First-principles data

Q: What does DFT (LDA) give for CaRbCsH4 [I4mm, #107]?
A: The mean electronic relative permittivity is 3.286, the long-wavelength refractive index (mean over directions) is 1.813 and the birefringence (extraordinary less ordinary index) is -0.016.

Task: estimate the hybrid DFT (HSE06) result for FeCuC5N6O [I4mm] (-2.4% biaxial strain in the (001) plane) (remark: without LO-TO splitting).
Answer: highest zone-center phonon 2387 cm⁻¹

Q: What does PET-OMAD-S (machine-learned potential) give for YMgCa2 [P4mm, #99] (remark: without LO-TO splitting)?
A: The highest zone-center phonon is 202 cm⁻¹.

Q: What does DFT (r2SCAN) give for HgCu2Te2 [Pmmn, #59]?
A: The lowest optical phonon at the zone centre (negative if imaginary) is 29.26 cm⁻¹.

Task: estimate the PET-OMat-S+D3(BJ) (machine-learned potential) result for ordered In0.25Ga0.75SeI [P1, #1].
Answer: formation energy -0.66 eV per atom

Q: What does BEEF-vdW give for InBiO2 [P63/mmc] (-3.6% biaxial strain in the (11-20) plane)?
A: The volume is 17.0 Å³ per atom.

Task: estimate the DFT (PBEsol) result for GaLiNa2I4 [I4/mmm, #139].
Answer: elastic Debye temperature 164.0 K

Task: estimate the HSE12s result for Zr2N2O [I4/mmm, #139].
Answer: calculated smallest direct gap 3.207 eV